Simulation summary

We ran DD-PBE0 on HSE06 geometries on the V(Ga)–Sc(Ga) pair in wurtzite GaN (charge -1, spin 1, about Cs symmetry, nucleus: Ga with 4 N at 1.85 to 1.98 Å, 3.31 Å from the atom with the most spin, mean of 2 alike) (remark: the isotropic part lacks core polarization) and found that its isotropic ⁶⁹Ga hyperfine coupling a is -6.65 MHz and its axial ⁶⁹Ga hyperfine coupling b (A∥ = a + 2b) is -0.25 MHz. When the N(O)–Ca(Ga) pair in beta-Ga₂O₃ (charge +3, spin 1/2, on the O site with 3 Ga at a mean 1.91 Å and the Ga site with 6 O at a mean 2.00 Å, about C1 symmetry, nucleus: Ga with 3 O at 1.78 to 1.79 Å and 1 N at 2.24 Å, 2.24 Å from the atom with the most spin) is calculated with PBEsol on HSE06 geometries (remark: the isotropic part lacks core polarization), the isotropic ⁶⁹Ga hyperfine coupling a is -14.3 MHz and the axial ⁶⁹Ga hyperfine coupling b (A∥ = a + 2b) is 3.68 MHz.